{"formula": "Y₉Mg₄Ir", "sg": "P6₃/mmc", "xc": "r²SCAN", "principal component of the electric field gradient at the iridium site [×10²¹ V/m²]": 40.3, "iridium electric field gradient (EFG) asymmetry parameter": 0.00, "absolute value of the nuclear quadrupole coupling constant of iridium [MHz]": 796, "highest pure quadrupole resonance frequency of iridium [MHz]": 398}
{"formula": "RuIr", "sg": "P-6m2", "xc": "r²SCAN", "principal component of the electric field gradient at the iridium site [×10²¹ V/m²]": -1.25, "iridium electric field gradient (EFG) asymmetry parameter": 0.00, "absolute value of the nuclear quadrupole coupling constant of iridium [MHz]": 24.7, "highest pure quadrupole resonance frequency of iridium [MHz]": 12.3}